Crystal; Space group; Theory; Formation enthalpy [eV per atom]
Mg2Fe3Ge4; Fmmm, no. 69; r2SCAN; 0.00
NaAlI4 (sodium tetraiodoaluminate); Pnma, no. 62; r²SCAN+rVV10; -1.01